First-principles data

Within LAK on r2SCAN geometries, an In atom (neighbours O at 2.05, 2.23, 2.27 and 2.30 Å; nearest metal In at 3.10 Å; 1.74 Å from the defect) with the most spin in its sphere at an O vacancy (charge +1; the missing O was bonded to 3 In and 1 Zn; nearest metals In at 1.7 Å, Zn at 2.4 Å, In at 2.7 Å, In at 2.9 Å and In at 2.9 Å) in indium zinc oxide (amorphous, 5 In per 1 Zn) (remark: a learned potential made the glass; it may ionize in a larger cell; this form is never the stable one in HSE06) is found to have a Ns↑ − Ns↓ in the atom's PAW sphere of 0.140 electrons, an on-site p spin magnetisation within the PAW radius of 0.058 electrons and a d component of the site-projected spin magnetisation (PAW sphere) of -0.004 electrons.
Within LC-ωPBE-D3(BJ)/SMD//B3LYP-D4, the aqueous cleavage of the Si-O bond of Si(OH)3-OH by HF with H3O⁺ (3 further explicit waters, etchant at 1 mol/L, its parts already together, associative path) (remark: this method missed its lab check) is found to have an activation free energy at 25 °C (largest rise from the reactants or any earlier minimum) of 63.6 kJ mol⁻¹ and a log₁₀(k_TST/s⁻¹) per bond (25 °C, [preassociated etchant] = 1 M) of 1.6.
CHNH2(ads) → NH2(ads) + CH(ads) on hexagonal MoSi2(10-11) (Si termination) was studied in rev-vdW-DF2 (remark: not checked against measurements), where its energy of reaction with all species adsorbed separately equals -1.11 eV.
Within transition-state theory on HSE06-D3(BJ)//r2SCAN+rVV10, the reaction O-H* + Ru(PhEt)(Et-chd) → O-Ru(PhEt)(Et-chd·H)* (Ru(PhEt)(Et-chd) = (1-ethyl-1,4-cyclohexadiene)(ethylbenzene)ruthenium) on amorphous SiO2 with 4.1 OH per nm² (1.45 nm² cell, gas at 10 Pa) (remark: r2SCAN+rVV10 missed its lab check on sticking probabilities; a higher saddle may lie on the way; a lower path may exist; an approximate top, which may be no true saddle; one patch of a glass that a learned potential made; the adsorbed and transition states count from slightly different forms of the surface; the product can fall back, so it assumes a further step that takes 1 s; the slab has a lower form) is found to have a log₁₀ of the net reaction rate per surface site (s⁻¹) at 150 °C, side reactions ignored of -1.2, a log₁₀ of the net reaction rate per surface site (s⁻¹) at 250 °C, side reactions ignored of -3.9, a log₁₀ of the net reaction rate per surface site (s⁻¹) at 350 °C, side reactions ignored of -5.9 and a log₁₀ of the net reaction rate per surface site (s⁻¹) at 450 °C, side reactions ignored of -7.4.
Within scalar-relativistic r2SCAN, a two-atom system of uncharged Cl and Fe in free space (spin treatment: unrestricted, state: lowest found) is found to have a Nα − Nβ at R = 1.8 Å of 3.
Within DD-PBE0 + transition-state theory with r2SCAN prefactors, O-site vacancy in a low-density amorphous InGaZnO4 model (4.75 g/cm³) (S3 (168-atom structural model)) (remark: a learned potential made the glass; not checked against measurements) is found to have a log10(D [cm²/s]) (q = +2, T = 100 °C) of -23.0, a log10(D [cm²/s]) (q = +2, T = 200 °C) of -18.2, a log10(D [cm²/s]) (q = +2, T = 300 °C) of -15.0 and a log10(D [cm²/s]) (q = +2, T = 400 °C) of -12.8.
Within ωB97M-V/SMD//B3LYP-D4 with 12 explicit outer waters, the anation of aqueous [MnF3(H2O)3] by F⁻ to give [MnF4(H2O)2]⁻ and H2O (remark: this method missed its lab check; the method's mean absolute error on like measurements is 1.8 log units) is found to have a log₁₀ K_bind (25 °C) of 2.6 and a standard Gibbs free energy change for the reaction at 25 °C of -15.0 kJ mol⁻¹.
Within LAK with a full core hole on r2SCAN geometries, an O atom (neighbours In at 2.10 Å (which has 5 O), In at 2.15 Å (6 O), In at 2.26 Å (6 O)) in In2O3 in the amorphous phase (undefected host, quenched structure no. 2, broadening width 1 eV, energies corrected to reproduce the experimental peak in ZnO) (remark: not checked against measurements; a learned potential made the glass) is found to have an O K-edge XAS peak cross-section (1st of 3 peaks) of 0.88 Mb, an oxygen K-edge photoabsorption cross section at peak 2 of 3 of 0.74 Mb and an O K-edge absorption cross section at the 3rd of 3 peaks of 0.33 Mb.
Within optB88-vdW//r2SCAN+rVV10, an inhibitor layer of (tert-butyl)(dimethylamino)dimethylsilane (bound by SiMe2(tBu)(NMe2) + H* → SiC6H15* + C2H7N) on a-Al2O3 (7.2 OH/nm²) (1.11 nm² supercell) (remark: r2SCAN+rVV10 missed its lab check on layers' densities and losses; one patch of a glass that a learned potential made; the slab has a lower form; this layer may not form) is found to have a number of molecules per unit area at saturation (until sites run out or further molecules gain over 0.6 eV less than the first) of 1.8 molecules per nm².
Within rev-vdW-DF2, CCHCHCHC/Ir(111) (remark: this method missed its lab check) is found to have a formation energy referenced to gas-phase CH4 and H2 of 4.33 eV.
The reaction HfCl4 → HfCl3* + Cl* (dissociative adsorption) on unpassivated MgO(100) surface (1.41 nm² surface cell) was studied in r2SCAN+rVV10 (remark: not checked against measurements), where its binding energy before reaction (negative if bound) equals -2.46 eV.
[In(NH3)2(OH)(H2O)3]²⁺ dissolved in water (singlet state, distorted octahedral geometry) was studied in ωB97M-V/SMD//B3LYP-D4 with no outer waters, where its E_HOMO equals -10.753 eV, its lowest virtual orbital energy εL (possibly a diffuse state) equals 0.030 eV, its solvation energy from a continuum solvent model equals -947.0 kJ mol⁻¹ and its dipole moment about the center of mass equals 9.48 D.
Within hybrid DFT (HSE06), N on O's site in amorphous In-Zn oxide (In:Zn = 1:5) (at an O site originally bonded to Zn at 1.93 Å, Zn at 1.99 Å, Zn at 2.04 Å, Zn at 2.07 Å) (remark: a learned potential made the glass; not checked against measurements, and a related check on crystals missed; a single hole may be bound too weakly; one site in one model) is found to have an effective U of the defect of -0.43 eV.
Within PBE0-D3(BJ)//ωB97X-D3(BJ), O⁻ formation via the gas-phase ion-pair process ZrO + e → O⁻ + Zr⁺ + e (remark: not checked against measurements; a ground state's spin is unsure; an atom's spin-orbit lowering may be too small) is found to have a reaction threshold energy from thermochemistry at 0 K of 12.71 eV.
Within r2SCAN+rVV10, Ta-substituted anatase TiO2 with 4 of the Ti atoms replaced and 1 removed in every 16 formula units (space group P-4m2, lowest-energy configuration sampled, fully relaxed at zero pressure) (remark: not checked against measurements) is found to have a theoretical E_gap of 2.37 eV.
Within rev-vdW-DF2, the reaction SiHCH2CHCH2* → CH2CHCH2* + SiH* on Si-terminated MnP-type RhSi(011) (axes b < a < c) is found to have a d(C–Si) at the transition state for the bond being cleaved of 2.56 angstrom, a magnitude of the TS imaginary frequency with the slab atoms held fixed of 84 cm⁻¹, a q_Bader(ads) at the TS of 0.00 e and a zero-point energy correction to the forward activation energy of -0.03 eV.